adsorbate-free Si(001)-(2x1), band of the antisymmetric B-H stretch of BH2 bonded to Si (one mode per cell) at the reacting site after the step BH3(g) → BH2* + H* (at the two atoms of one dimer (bare Si and bare Si)), 2.4 nm² supercell by rev-vdW-DF2 (remark: not checked against measurements; the product may have lower forms) → surface-normal component of the infrared intensity per cell 0.0 km/mol